the LiAuSn (11-20) surface (P6$_{3}$/mmc, no. 194) (d$_{slab}$ = 7.1 Å) was studied in SevenNet-l3i5 (machine-learned potential), where its surface energy per unit area equals 0.5 J m-2.

Within GGA-PBEsol, the (001) surface of Ta (Im-3m) (21.3 Å film) is found to have a surface energy per unit area of 2.7 J m-2. In the lab, Ta (Im-3m) shows a mean surface energy of 2.5 J/m² (at the melting point).

Within PBEsol+D3(BJ), the ordered Mg$_{0.2}$Zn$_{0.8}$S (11-20) surface (R3m, no. 160) (d$_{slab}$ = 5.7 Å) (remark: doubtful: it includes the strain energy of another functional's geometry) is found to have a surface energy per unit area of 0.9 J m-2.

Within GGA-PBEsol, the ordered Mg$_{0.5}$Zn$_{0.5}$F$_{2}$ (100) surface (P-42$_{1}$m, no. 113) (d$_{slab}$ = 4.7 Å) is found to have a surface energy per unit area of 0.8 J m-2.

the Ta$_{2}$O$_{5}$ (010) surface (Cmmm, no. 65) (d$_{slab}$ = 13.1 Å) was studied in vdW-DF2, where its surface energy per unit area equals 0.7 J m-2.

the wurtzite InSb (11-20) surface (d$_{slab}$ = 7.0 Å) was studied in GGA-PBEsol (remark: doubtful: it includes the strain energy of another functional's geometry), where its surface energy per unit area equals 0.4 J m-2.

the Y$_{3}$Ru (010) surface (Pnma, no. 62) (d$_{slab}$ = 9.1 Å) was studied in PW91 (remark: doubtful: it includes the strain energy of another functional's geometry), where its surface energy per unit area equals 1.1 J m-2.

The (010) surface of RuMnO4 (Cmmm) (6.4 Å film) was studied in optB86b-vdW (remark: doubtful: it includes the strain energy of another functional's geometry), where its surface energy per unit area equals 1.2 J m-2.

Within r2SCAN meta-GGA, the rock-salt ZnO (110) surface (d$_{slab}$ = 10.7 Å) (remark: doubtful: it includes the strain energy of another functional's geometry) is found to have a surface energy per unit area of 1.8 J m-2.

Within GGA-PBEsol, the Mg$_{2}$NiZnSn$_{2}$ (11-20) surface (R3m, no. 160) (d$_{slab}$ = 6.5 Å) is found to have a surface energy per unit area of 1.0 J m-2.

Within PBE+D3, the hexagonal CdTe (10-10) surface (d$_{slab}$ = 16.2 Å) (remark: doubtful: it includes the strain energy of another functional's geometry) is found to have a surface energy per unit area of 0.4 J m-2.

The (110) surface of HfTiN2 (P4/mmm) (8.7 Å film) was studied in GGA-PBE, where its surface energy per unit area equals 1.4 J m-2.

Within PET-OMat-S (machine-learned potential), the SnGe$_{4}$STe$_{4}$ (11-20) surface (R3m, no. 160) (d$_{slab}$ = 4.2 Å) is found to have a surface energy per unit area of 0.2 J m-2.

Within r2SCAN+D3(BJ), the rutile-type SiO$_{2}$ (001) surface (d$_{slab}$ = 5.3 Å) is found to have a surface energy per unit area of 1.3 J m-2. When SiO2 (phase not stated) is measured, the mean surface energy is 0.287 J/m².

Within GGA-PBEsol, the (11-20) surface of InAlO3 (R3m) (9.7 Å film) is found to have a surface energy per unit area of 1.4 J m-2.

The (100) surface of Ti3MoSi2C6 (C2) (4.8 Å film) was studied in PET-OMAD-S (machine-learned potential), where its surface energy per unit area equals 1.7 J m-2.